First-principles data

Within PET-MAD-S 1.6 (machine-learned potential), Si3GeC4 (Cm, monoclinic) (Cm configuration, 33% heteroatomic pairs) is found to have a total energy with respect to the Cm configuration with 42% unlike-atom pairs of 1.008 meV atom⁻¹.